DFT results

GaN(000-1):H, reaction InCH3(g) → InCH3* (adsorption of a growth species), H coverage of 3/4 monolayer, surface supercell of 1.05 nm² by ωB97M-V//r2SCAN+rVV10 (remark: not checked against measurements) => energy of the adsorbed system relative to the separated surface and adsorbate -1.23 eV
β-Si3N4(0001) (NH2: 6.0/nm², NH: 6.0/nm²), reaction Si-N-H* + Si2Cl6 → Si-N-Si(SiCl3)Cl2* + HCl (next cycle's ligand exchange; following N-H* + SiCl4 → N-SiCl3* + HCl and then N-SiCl3* + NH3 → N-SiCl2(NH2)* + HCl and then N-SiCl2(NH2)* + NH3 → N-SiCl(NH2)2* + HCl and then N-SiCl(NH2)2* + NH3 → N-Si(NH2)3* + HCl; the grafted Si is bonded to one NH of the surface; SiCl3 = trichlorosilyl), slab area 1.50 nm² per cell by RPBE//r2SCAN+rVV10 (remark: not checked against measurements) => adsorption energy E_ads of the reactant (negative = exothermic) 0.40 eV, energy of reaction ΔEr (reactants and products both separated) 0.51 eV, final-state energy with the by-product desorbed, referenced to the isolated reactants (best site found) 0.31 eV, reaction energy ΔEr before product desorption, referenced to the separated reactants 0.58 eV, desorption energy of the gas-phase product -0.07 eV